r²SCAN ΔSCF on r²SCAN+rVV10 geometries gives a surface Ge atom (bonded to 3 Ge, and to O of the adsorbate; 0.6 Å below the adsorbate-free surface's top heavy atom) beside intact adsorbed iPrOH on bare Ge(100), with buckled dimers (p(2×2)) (coverage 0.78 per nm²) (remark: a 3p hole stands in for the 3d one) a Ge 3d5/2 binding energy (referenced to the vacuum level of the adsorbate-free surface, calibrated to one measured line) of 34.27 eV, a XPS chemical shift of Ge 3d5/2 from the substrate component of 0.47 eV, an initial-state term of ΔE_B(Ge 3d5/2) relative to the substrate line of 0.37 eV and a Ge 3d5/2 final-state shift vs. the substrate line of 0.10 eV.